Computed values

formula & space group & system & method & result \\
\hline
C$_{2}$Si$_{3}$ & Imma & 3 GPa & r2SCAN & longest distance from Si to its first shell of neighbours 1.895 Å; change in volume -1.932 % \\
ordered SrSn$_{0.75}$Si$_{0.25}$ & Pmm2 & -3% [001] uniaxial strain & r2SCAN & longest distance from Si to its first shell of neighbours 2.776 Å; mean transverse strain 0.654 % \\
tantalum disilicide & C2/m & -2% [001] uniaxial strain & r2SCAN & longest distance from Si to its first shell of neighbours 2.811 Å; mean transverse strain 0.305 % \\
CGe$_{6}$PbSi$_{6}$ & Cm & biaxial ε$_{∥}$ = +1%, (001) plane & r2SCAN & longest distance from Si to its first shell of neighbours 2.445 Å; strain normal to the (001) plane -0.374 % \\
Pd5Si2 & C2/c & at 4 GPa & r2SCAN & longest distance from Si to its first shell of neighbours 2.678 Å; change in volume -2.290 % \\
delta-dinickel silicide & - & - & r2SCAN & longest distance from Si to its first shell of neighbours 2.696 Å \\
orthorhombic inverse perovskite Ca$_{3}$OSi & Pnma & -0.75% [100] uniaxial strain & HSE06 & longest distance from Si to its first shell of neighbours 3.585 Å; mean transverse strain 0.120 % \\
CGe$_{2}$Si$_{2}$ & Imm2 & biaxial ε$_{∥}$ = -2.4%, (100) plane & r2SCAN & longest distance from Si to its first shell of neighbours 2.320 Å; strain normal to the (100) plane 1.539 % \\
Ge$_{2}$PbSi & Amm2 & -0.8% [100] uniaxial strain & r2SCAN & longest distance from Si to its first shell of neighbours 2.694 Å; mean transverse strain 0.168 % \\
thortveitite-type indium pyrosilicate & - & +1% [001] uniaxial strain & PBEsol & longest distance from Si to its first shell of neighbours 1.648 Å; mean transverse strain -0.345 % \\
Ti2PdNiSi4 & Pm & -2.4% uniaxial strain along [010] & r2SCAN & longest distance from Si to its first shell of neighbours 3.073 Å; mean transverse strain 1.458 % \\
Si$_{3}$Sr$_{2}$ & Cmcm & biaxial ε$_{∥}$ = -1.2%, (001) plane & r2SCAN & longest distance from Si to its first shell of neighbours 2.419 Å; strain normal to the (001) plane 1.135 % \\
ordered Ge$_{5}$Sn$_{1.5}$Si$_{0.5}$C & Cm & +1.2% [010] uniaxial strain & r2SCAN & longest distance from Si to its first shell of neighbours 2.026 Å; mean transverse strain -0.272 % \\
ordered WGe$_{0.75}$Si$_{1.25}$ & Cm & biaxial ε$_{∥}$ = +1.2%, (010) plane & r2SCAN & longest distance from Si to its first shell of neighbours 2.742 Å; strain normal to the (010) plane -0.398 % \\
Ge3Si & P21/m & -1% biaxial strain in the (001) plane & r2SCAN & longest distance from Si to its first shell of neighbours 2.408 Å; strain normal to the (001) plane 0.417 % \\
Ag$_{5}$Si & Amm2 & +2% [100] uniaxial strain & r2SCAN & longest distance from Si to its first shell of neighbours 2.909 Å; mean transverse strain -0.694 % \\
LaPdSi$_{2}$ & Cmcm & - & r2SCAN & longest distance from Si to its first shell of neighbours 2.474 Å \\
SiV$_{5}$ & Cmmm & biaxial ε$_{∥}$ = +2%, (001) plane & r2SCAN & longest distance from Si to its first shell of neighbours 3.060 Å; strain normal to the (001) plane -2.087 % \\
Ga$_{3}$Ru$_{8}$SiV$_{4}$ & Pmmm & -3% [010] uniaxial strain & r2SCAN & longest distance from Si to its first shell of neighbours 2.554 Å; mean transverse strain 0.924 % \\
Sn6SiGe3 & Imm2 & at 2 GPa & r2SCAN & longest distance from Si to its first shell of neighbours 2.600 Å; change in volume -3.486 % \\
SnGe4Si7 & Cm & -1% biaxial strain in the (010) plane & PBEsol & longest distance from Si to its first shell of neighbours 2.537 Å; strain normal to the (010) plane 0.506 % \\
orthorhombic silicon(IV) sulfide & - & biaxial ε$_{∥}$ = -3%, (010) plane & HSE06+D3 & longest distance from Si to its first shell of neighbours 2.115 Å; strain normal to the (010) plane 2.138 % \\
ordered Cu$_{3}$Si$_{0.5}$Ge$_{0.5}$ & Pmm2 & - & r2SCAN & longest distance from Si to its first shell of neighbours 2.631 Å \\
Sn3Si3N8 & C2 & +0.5% uniaxial strain along [001] & HSE06 & longest distance from Si to its first shell of neighbours 1.801 Å; mean transverse strain -0.188 % \\